| formula | symmetry | case | method | partial charge on iodine from Bader analysis [e] | QTAIM atomic basin volume of I [Å3] |
|---|---|---|---|---|---|
| iridium dioxide (IrO2) | P42/mnm | I bound to the Ir vacancy, I in 6-fold O coordination | r²SCAN | 2.60 | 12.6 |